Mn2FeNi3 (Pmmm)
functional: PET-OMat-S (machine-learned potential)
formation energy per atom: -0.03 eV/atom

LaPtNiSi2 (I4mm)
functional: DFT (LDA)
formation energy per atom: -0.90 eV/atom